gaseous N,N'-diisopropylacetamidine (HiPr-amd), N atom (bonded to H and 2 C), isolated molecule / r²SCAN+rVV10 / r(N-H): 1.01 angstrom / distance from N to its nearest bonded C neighbour: 1.37 angstrom / longest N–C bond length: 1.46 angstrom
metathesis reaction MoF6 + AlI3 → MoF5I + AlFI2 in the gas phase / ωB97M-V//ωB97X-D3(BJ) (remark: not checked against measurements) / enthalpy change from reactants to products at 298 K: 15.4 kJ/mol / molar Gibbs energy change on reaction at 100 °C and a pressure of 1 bar: 4.7 kJ/mol / molar Gibbs energy change on reaction at 200 °C and a pressure of 1 bar: 1.8 kJ/mol / molar Gibbs energy change on reaction at 300 °C and a pressure of 1 bar: -1.1 kJ/mol / molar Gibbs energy change on reaction at 400 °C and a pressure of 1 bar: -4.1 kJ/mol
WOF2_ads → WF2_ads + O_ads on silicon-terminated tetragonal WSi2(112) / rev-vdW-DF2 (remark: this method puts whole depositions too far uphill; the surface itself rearranges) / ΔE of reaction with adsorbates at infinite separation: -0.23 eV
dehydrated amorphous SiO2 with 1.4 free OH groups per nm² and strained, exposed Si atoms, GeH4 adsorbed, 1.45 nm² cell, gas at 10 Pa / transition-state theory on ωB97M-V//r²SCAN+rVV10 (remark: not checked against measurements; one patch of a glass that a learned potential made; the slab has a lower form) / log10(equilibrium coverage) of the molecularly adsorbed species at 250 °C, as a fraction of sites and with reactions neglected: -7.4
Ga2O3 (amorphous), Ga atom (neighbours O at 1.85, 1.86, 1.89, 1.95 and 2.31 Å; nearest metal Ga at 2.96 Å; 2.68 Å from the defect) at interstitial H (charge 0; as unbonded H; nearest metals Ga at 2.4 Å, Ga at 2.4 Å, Ga at 2.5 Å, Ga at 2.7 Å and Ga at 3.0 Å) / LAK on r²SCAN geometries (remark: a learned potential made the glass; the isotropic part lacks core polarization; this form is never the stable one in HSE06) / ⁶⁹Ga isotropic HFC constant: -28.4 MHz / smallest-magnitude principal component of the ⁶⁹Ga HFC tensor: -27.5 MHz / ⁶⁹Ga hyperfine principal value (intermediate in magnitude): -28.2 MHz / largest-magnitude ⁶⁹Ga A-tensor principal component: -29.6 MHz
a-In–Ga–Zn–O with cation ratio In:Ga:Zn = 1:3:6, O atom (neighbours Zn at 1.88 Å (which has 4 O), Zn at 1.99 Å (4 O), Zn at 2.03 Å (4 O), Zn at 2.09 Å (4 O); 3.8 Å from the defect) at an O vacancy (charge 0; the missing O was bonded to 2 Ga and 2 Zn; nearest metals Ga at 1.4 Å, Ga at 1.6 Å, Zn at 2.1 Å, Zn at 2.5 Å and Zn at 3.3 Å) / r²SCAN with half a core hole (remark: such values missed their lab check; a learned potential made the glass) / O K-edge absorption onset shift relative to the same atom without the defect: 0.04 eV / ΔE_centroid (O K-edge XAS, relative to the same atom without the defect): 0.15 eV
Bi/InSe monolayer with one upper-face Se monovacancy (one Bi atom, no substrate) / RPBE on r²SCAN+rVV10 geometries (remark: the same calculation in r2SCAN+rVV10 missed its lab check) / E_sheet + E_free atom − E_sheet+atom at the most stable site: 1.64 eV / energy at the global minimum site vs. adatom on the pristine sheet: -1.70 eV
(Sc, Ta):Hf0.5Zr0.5O2, antipolar orthorhombic Pbca, Sc/(all cations) = 12.5%, Ta/(all cations) = 12.5%, stress-free, one quasi-random Hf12Zr12Sc4Ta4O64 cell / r2SCAN (remark: not checked against measurements) / computed band gap (counting any defect levels): 4.04 eV
ligand exchange [Zn(H2O)6]²⁺ + C6H4O2²⁻ ⇄ [Zn(C6H4O2)(H2O)4]⁰ + 2 H2O in aqueous medium, ligand, in any protonation state: catecholate / PBE0-D3(BJ)/SMD//B3LYP-D4 with 12 explicit outer waters (remark: the same calculation in ωB97M-V/SMD missed its lab check; the method's mean absolute error on like measurements is 2.2 log units) / base-10 logarithm of the binding constant K at 25 °C: 12.6
HfZrO4 in Pc, oxygen interstitial next to hydrogen in an interstitial position, polar orthorhombic phase, Hf and Zr in alternate (001) planes, charge +1, at a 3-fold site of O, C1 symmetry, local vibrational mode: the 2nd highest of 4, mainly a stretch of O-O / r2SCAN / normalised kinetic energy distribution (KED) weight in the mode for a neighbouring O atom 1.45 Å away from the defect's O: 0.53 / fraction of the mode's kinetic energy localized on the defect's O atom: 0.46
amorphous In-Zn oxide (In:Zn = 1:1), O atom (bonded to 2 In and 2 Zn; 3.01 Å from the defect) at interstitial H (charge -1; as a hydroxyl; nearest metals Zn at 2.3 Å, In at 2.5 Å, In at 2.6 Å, In at 2.8 Å and In at 2.8 Å) / HSE06 on r²SCAN geometries (remark: such values missed their lab check; a learned potential made the glass; metals trap two of the electrons, and in HSE06 such forms are almost never as stable as charge +1; includes a lasting rearrangement of the glass) / ¹⁷O NMR quadrupolar coupling parameter C_Q: 3.72 MHz
V/1H-MoS2 free-standing monolayer with one S2 double vacancy, both S atoms of a column removed (one V atom) / HSE06+rVV10 on r²SCAN+rVV10 geometries (remark: the same calculation in r2SCAN+rVV10 missed its lab check) / E_sheet + E_free atom − E_sheet+atom at the most stable site: 3.75 eV / ETS (through-sheet penetration, free atom = 0): -0.73 eV / energy at the global minimum site vs. adatom on the pristine sheet: -1.74 eV / transition-state energy for passing through the sheet, relative to an adatom on the pristine sheet: 1.28 eV
CHNH(a) → CNH(a) + H(a) on the Si-terminated (111) face of NiSi2 / harmonic transition-state theory on r²SCAN+rVV10//rev-vdW-DF2 (remark: the same calculation in rev-vdW-DF2 missed its lab check on barriers) / base-10 logarithm of the forward reaction rate constant in s⁻¹ at 200 °C: 2.3 / base-10 logarithm of the forward reaction rate constant in s⁻¹ at 300 °C: 4.2 / base-10 logarithm of the forward reaction rate constant in s⁻¹ at 400 °C: 5.6 / base-10 logarithm of the per-site reverse rate constant in s⁻¹ at 300 °C and unit coverages: 8.9
H/Si(100)-(2×1) at one H per dimer atom, ethanol adsorbed, 1.18 nm² cell / transition-state theory on ωB97M-V//r²SCAN+rVV10 (remark: not checked against measurements) / log10[k_des,mol (s⁻¹)] at 150 °C: 12.0 / log10[k_des,mol (s⁻¹)] at 250 °C: 12.7
MoF6(ads) on bare α-phase Al2O3(0001), coverage 0.73 per nm², reacted: split into MoF4 (on Al and O) and 2 × F (on Al), 2 Mo-F bonds opened / HSE06-D3//r²SCAN+rVV10 (remark: not checked against measurements; other products may be lower) / reaction energy for chemisorption from the gas, with reaction at the surface (negative = exothermic): -3.86 eV
4H-SiC, carbon-site fluorine next to carbon-site boron, 4H polytype, charge +1, spin 1/2, on the quasi-cubic site of C and the quasi-cubic site of C, about C1 symmetry, nucleus: Si with 3 C at 1.84 to 1.86 Å, with the most spin / DD-PBE0 on HSE06 geometries (remark: this charge is never the stable one) / net spin within the atom's Voronoi cell: 0.314 electrons